First-principles data

AgAlGeTe$_4$ [I$\bar{4}$, no. 82]; an optimally tuned hybrid (PBE-based, with a spin-orbit correction); theoretical energy difference ΔE$_g$ between the smallest direct and fundamental band gaps using the optimally tuned (OT) hybrid 0.48 eV